Computed values

We ran B2GP-PLYP-D3(BJ)//ωB97X-D3(BJ) on gas-phase DEA of Nb(tBu)F<sub>4</sub> yielding NbF<sub>4</sub>⁻ and a neutral tBu radical (remark: not checked against measurements) and found that its minimum energy thermochemically required for the reaction at 0 K is 0.52 eV.
When the recoil ejection of O from the surface of initially clean Ru(0001) surface with O at a coverage of 1.3 × 10¹⁴ cm⁻² (outward normal impulse on an outermost oxygen atom bound to the surface via 3 ruthenium neighbors, 0.76 nm² simulation cell at 0 K) is calculated with r2SCAN molecular dynamics (remark: this method missed its lab check on differences between elements' cohesive energies), the recoil energy at the ejection threshold is 6.36 eV and the threshold recoil energy / frozen-atom removal energy is 1.03.
When a near-interface O vacancy in the nitrided SiO<sub>2</sub>/4H-SiC system on the polar (0001) and (000-1) faces (5.6 Å into the amorphous SiO2 from interface 1, the Si face, (0001), of 4H-SiC against nitrided SiO2, total charge 0, reaction: Si-Si + H2O → Si-OH + H-Si) is calculated with RPBE (remark: one path at one site in one model; may include a change elsewhere in the stack; not checked against measurements), the IS energy referenced to the separated reactants, neutral site and gas-phase H<sub>2</sub>O is 0.39 eV, the transition-state energy relative to the isolated neutral site and gas-phase H<sub>2</sub>O is 1.38 eV and the final-state energy relative to the isolated neutral site and gas-phase H<sub>2</sub>O is -1.68 eV.
We ran optB88-vdW on rev-vdW-DF2 geometries on an ordered monolayer of the carboxylic acid C19H38O2 (R-COOH → RCOO* + ½ H2, R = octadecyl) on bare Cu(110) substrate (3.72 molecules/nm², 1 per cell) (remark: not checked against measurements; a thicker slab binds a little more weakly) and found that its grafting energy per molecule from the vapour onto the ungrafted surface (favourable when negative) is -3.27 eV.
When a C atom (bonded to 2 H, C and Ga; one of 2 alike) of intact adsorbed GaEt3 on bare AlN(10-10) (coverage 1.08 per nm²) is calculated with HSE06 ΔSCF on r2SCAN+rVV10 geometries (remark: its lab check passed, but had no case like this; at best metastable, as a reacted form is lower), the BE(C 1s) relative to E<sub>vac</sub> of the surface prior to adsorption (single-line experimental calibration) is 288.83 eV.
When vanadium at the silicon position in 4H-SiC (4H polytype, charge -1, spin 1, on the quasi-cubic site of Si, about C3v symmetry, nucleus: V with 4 C at 2.02 to 2.06 Å, part of the defect and with the most spin) is calculated with HSE (remark: transition-metal guests' couplings missed their lab check; the orbital term is left out, and may be large), the A(⁵¹V) principal value (smallest in magnitude) is -57.1 MHz, the second-strongest principal component of the vanadium-51 hyperfine coupling is -77.0 MHz, the principal ⁵¹V hyperfine coupling constant of largest magnitude is -77.0 MHz and the core spin-polarization contribution to A<sub>iso</sub>(⁵¹V) is -231 MHz.
When an O atom (bonded to 3 Ga; 2.72 Å from the defect) at an O vacancy (charge +2; the missing O was bonded to 3 Ga; nearest metals Ga at 1.6 Å, Ga at 2.4 Å, Ga at 3.1 Å, In at 3.3 Å and Ga at 3.6 Å) in amorphous In-Ga oxide (In:Ga = 1:5) is calculated with HSE06 on r2SCAN geometries (remark: such values missed their lab check; a learned potential made the glass; includes a lasting rearrangement of the glass), the NQCC C_Q for ¹⁷O is 5.73 MHz.
We ran r2SCAN+rVV10 on rev-vdW-DF2 geometries on an ordered monolayer of the amine C6H7N (R-NH2 → RNH2*, R = phenyl) on bare tetragonal SrTiO3(001), TiO2-ended (2.2 molecules per nm², 2 per cell) (remark: this kind of calculation missed its lab check; such changes were mostly too negative) and found that its ΔWF upon coating (vacuum-level offset, band bending not included) is -1.27 eV.
When the etch step (*Ge)SiCl3 + Cl(g) → *Ge• + SiCl4(g) (Cl• breaking the last Si-Ge back bond, from the Si side) on Ge(111), with one H on each top Ge atom (1.25 nm² cell) is calculated with RPBE//r2SCAN+rVV10 (remark: not checked against measurements; the gas has taken charge in one state, which semilocal DFT tends to put too low; without the halogen atom's spin-orbit coupling), the adsorption energy of the unreacted molecule (negative = exothermic) is -0.37 eV.
When a shorted capacitor of polar (Pca21) Hf0.5Zr0.5O2 (001) between Ti-ended TiN(111) electrodes (8 cation planes thick, ordered alloy, rock-salt TiN strained to fit the film, abrupt single-domain model, polarization counted from cubic fluorite, polarized from bottom to top, with one added H atom between cation planes 3 and 4 from the bottom, one per 79 Å², neutral cell, planes counted from the interface that the polarization points away from) is calculated with r2SCAN+rVV10 (remark: not checked against measurements; the film became distorted at an interface), the defect-induced band-edge shift in cation plane 1 (referenced to E<sub>F</sub>) is -0.05 eV, the defect-induced band-edge shift in cation plane 2 (referenced to E<sub>F</sub>) is -0.23 eV, the defect-induced band-edge shift in cation plane 3 (referenced to E<sub>F</sub>) is -0.34 eV, the defect-induced band-edge shift in cation plane 4 (referenced to E<sub>F</sub>) is -0.34 eV, the defect-induced band-edge shift in cation plane 5 (referenced to E<sub>F</sub>) is -0.26 eV and the defect-induced band-edge shift in cation plane 6 (referenced to E<sub>F</sub>) is -0.13 eV.
When a substitutional fluorine impurity (F_O) in an amorphous oxide of Ga and Zn in the atomic ratio 2:1 is calculated with r²SCAN (remark: a learned potential made the glass; not checked against measurements), the std. dev. of the charge-state transition level ε(+1/-1) over sites is 0.22 eV.
We ran GGA-PBEsol on perovskite (BaTiO<sub>3</sub>)_8 containing 6 Ba-site La and 6 Ti-site Al (one quasi-random cell, stress-free, space group Ama2, pseudocubic axes a ≤ b ≤ c) (remark: the same calculation in PBEsol on the r2SCAN+rVV10 structure missed its lab check) and found that its ion-clamped dielectric constant in the a direction is 5.15, its optical dielectric constant along the b axis is 5.12 and its high-frequency dielectric constant along c is 5.12.
When the gas-phase protolysis VCl4 + HCOOH → V(HCOO)Cl3 + HCl is calculated with collision-limit rate theory on PBE0-D3(BJ)//ωB97X-D3(BJ) (remark: the same calculation in ωB97M-V missed its lab check on rates; no saddle was found, and the real rate may be far lower; a second search found a slower path, over a saddle), the log10 of an upper bound on the high-pressure-limit rate coefficient in cm³ molecule⁻¹ s⁻¹ at 100 °C is -13.6, the log10 of an upper bound on the high-pressure-limit rate coefficient in cm³ molecule⁻¹ s⁻¹ at 200 °C is -12.8, the log10 of an upper bound on the high-pressure-limit rate coefficient in cm³ molecule⁻¹ s⁻¹ at 300 °C is -12.3 and the log10 of an upper bound on the high-pressure-limit rate coefficient in cm³ molecule⁻¹ s⁻¹ at 400 °C is -11.8.
When a complex of zirconium at the hafnium position and magnesium at the hafnium position in monoclinic HfO<sub>2</sub> (charge 0, atom: Mg with 7 O at 2.03 to 2.33 Å, part of the defect) is calculated with r2SCAN ΔSCF (remark: such values missed their lab check, which had only other elements; the frozen core may make Mg's shifts 10 to 20% too large), the Mg 2p BE shift referenced to the magnesium-on-hafnium defect with charge -2 is 0.61 eV, the initial-state component of the Mg 2p XPS chemical shift, referenced to magnesium substituting for hafnium in the -2 charge state is 0.61 eV and the final-state component of the Mg 2p CLS (vs. Mg_Hf with q = -2) is 0.00 eV.
When a freestanding (010)-oriented monoclinic Hf<sub>0.5</sub>Zr<sub>0.5</sub>O<sub>2</sub> (P21/c) thin film with a thickness of 6 cation layers (alternately stacked Hf and Zr planes, 1 × (3 O removed, 2 N put in their place) per side per 27 Å² cell) is calculated with HSE06 on r2SCAN+rVV10 geometries (remark: not checked against measurements; the k-mesh can miss a band edge), the higher of the two faces' vacuum levels minus the valence band edge energy is 6.08 eV, the electron affinity E<sub>ea</sub> of the termination with the higher vacuum energy is 2.59 eV and the calculated band gap (counting any surface states) is 3.49 eV.
When the reaction Hf(CH3O)(MeCp)2(CH3)* → Hf(MeCp)2(CH3)* + CH3O* on Hf/N-terminated HfN(100) is calculated with RPBE//rev-vdW-DF2 (remark: the reactant is unbound in this method, so this means little), the forward barrier E<sub>a</sub>,fwd, referenced to the adsorbed reactant is 1.10 eV.